Computed values

According to r²SCAN, NaRh2B2 (Fddd) has a magnetic moment of 0.00 μB per atom. According to r²SCAN, AlCo₂Na₃O₆ (C2/m) has a magnetic moment of 0.00 μB per atom. According to HSE, barytocalcite BaCaC₂O₆ has a calculated band gap of 6.72 eV. Experimentally, NaSbSe2 (β, NaCl type, high-temperature modification, Fm-3m) has a density of 4.73 g/cm³ (X-ray density). At the r²SCAN level, NaSbSe2 (R-3m) shows a D_calc of 4.86 g/cc and a crystal binding energy relative to isolated atoms of 2.89 eV atom⁻¹.